DFT results

* AlInSi₂S₆ [#8]: PBEsol+D3(BJ) (remark: doubtful: it includes the strain energy of another functional's geometry) alloy formation enthalpy from the C2/m parent compounds InSiS₃ and AlSiS₃ -15.87 meV/atom